## Li₃GaAl₂O₆ (space group C2/m), neutral O vacancy (V_{O}) (next to 1 Al, 2 Ga and 3 Li), 36-atom cell, μ_i = μ_i(pure element)
PBE+D3 results
remark: doubtful: it includes the strain energy of another functional's geometry
formation energy: 5.42 eV

## ordered W₀.₅Mo₀.₅O₂ (space group P-6m2), neutral Mo self-interstitial (Moᵢ), cell size N_atoms = 24
LDA results
remark: doubtful
cell spin magnetic moment: 0.001 μ_B

## Rb₄Cl₃F (space group Pm-3m)
PBEsol results
average electron effective mass: 0.44 m₀

## TiNbW₂S₄Se₄ (space group P-6m2), Sb at the Se position (Sb_{Se}) (site 1 of 2), 25% Sb substitution
GFN1-xTB (tight binding) results
electronic density of states near the Fermi level (within about 0.4 eV): 0.679 states/eV per atom

## InGaAlAs₃(11-20) (space group P3m1), 6.2 Å thick film
PBE+D3(BJ) results
remark: doubtful: it includes the strain energy of another functional's geometry
specific surface energy: 0.80 J m⁻²

## InGaAlN₃ (space group P3m1), neutral N vacancy (V_{N}) (next to 3 Ga and 1 In), cell size N_atoms = 24
r2SCAN+rVV10 results
remark: doubtful
cell spin magnetic moment: 0.125 μ_B
largest on-site spin moment: 0.015 μ_B

## wurtzite CdTe (space group P6₃mc), neutral Cd vacancy (V_{Cd}), cell size N_atoms = 36
PBE results
remark: doubtful
cell spin magnetic moment: 0.454 μ_B
largest on-site spin moment: 0.068 μ_B

## Li3Cd (space group Fm-3m), (110) surface, 9.3 Å film
LDA results
work function Φ: 2.95 eV

## W₃GeSi₅ (space group Fmm2)
PW91 results
remark: doubtful
electronic density of states near the Fermi level (within about 0.2 eV): 0.109 states/eV per atom

## LiCo₃Fe₃Si₃Ge (space group R3m)
PET-OMat-S (machine-learned potential) results
arithmetic mean of the Voigt and Reuss shear moduli: 78.53 GPa
modulus of elasticity (Hill average): 204.0 GPa
elastic tensor component C11: 297.6 GPa
elastic tensor component C12: 131.4 GPa
elastic tensor component C13: 83.03 GPa
elastic tensor component C33: 332.3 GPa

## CuCrO2 (space group C2/m), neutral Cr-on-Cu antisite, 32-atom cell, from the pure elements
PW91 results
remark: doubtful: it includes the strain energy of another functional's geometry
formation energy: -0.02 eV

## Sb₂SeTe₂, Br at the Se position (Br_{Se}) in a sheet, biaxial strain ε_∥ = +0.75%, Br doping level 25%
revPBE results
remark: doubtful: the moment doesn't fit the electron count, so bands are partly filled on this k-mesh
computed maximum gap around the Fermi energy: 0.835 eV
computed E_LUMO − E_HOMO: 0.000 eV

## Ga₂AlAs₃ (space group Imm2), Fe at the Ga position (Fe_{Ga}), substituted fraction x = 1/10
PBEsol results
a: 4.018 Å
unit cell dimension b: 12.05 Å
cell length c: 5.673 Å
average nearest-neighbor distance at the 4-coordinate dopant site: 2.389 Å
relative change in mean atomic volume: -0.525 %

## Au3MgZn2 (space group P-3m1)
PBE results
electronic density of states near the Fermi level (within about 0.4 eV): 0.236 states/eV per atom

## PdNi(10-10) (space group R-3m), 4.6 Å thick film
PBEsol results
work function Φ: 5.04 eV

## CoNiAl₂(110) (space group P4/mmm), 4.0 Å thick film
LDA results
remark: doubtful: it includes the strain energy of another functional's geometry
specific surface energy: 2.36 J m⁻²

## Li₆Cl₅Br (space group P2/m), F at the Cl position (F_{Cl}) (site 2 of 3), substituted fraction x = 1/10
SevenNet-l3i5+D3(BJ) (machine-learned potential) results
substitutional energy: -1.46 eV

## HfSnMoS₆, free-standing 2D crystal
PBEsol results
E_vac − E_CBM: 5.49 eV

## hexagonal La2O3 (space group P-3m1), (0001) surface, 6.2 Å film
PBE results
specific surface energy: 0.64 J m⁻²

## C54 TiGe₂ (space group Fddd)
PBE results
electronic density of states near the Fermi level (within about 0.2 eV): 0.357 states/eV per atom

## FeB-type TiSi, Sb at the Si position (Sb_{Si}), 6.25% Sb substitution
PBEsol results
a: 6.489 Å
unit cell dimension b: 3.657 Å
cell length c: 4.994 Å
average nearest-neighbor distance at the 9-coordinate dopant site: 2.682 Å
relative change in mean atomic volume: 2.185 %

## fluorite-type SrCl₂(111), 12.0 Å thick film
PBEsol results
computed E_g^dir: 5.531 eV
observed: bulk SrCl2 (Fm-3m): band gap = 7.5 eV

## ZrS₂(010) (space group P2₁/c), 6.3 Å thick film
vdW-DF-cx results
E_vac − E_CBM: 3.35 eV

## Ba2Ag2CS (space group P-6m2), neutral S interstitial, 24-atom cell
PBEsol results
electronic density of states near the Fermi level (within about 0.4 eV): 0.291 states/eV per atom